Task: estimate the r2SCAN result for Ir3Ge2 (space group Cmcm).
Answer: Ir 5d electron count per atom (filled states) 8.0, occupied Ir 5d band center relative to the Fermi level -3.40 eV, Ge 4s electron count per atom (filled states) 1.4, occupied Ge 4s band center relative to the Fermi level -10.31 eV, Ge 4p electron count per atom (filled states) 2.8 and occupied Ge 4p band center relative to the Fermi level -5.13 eV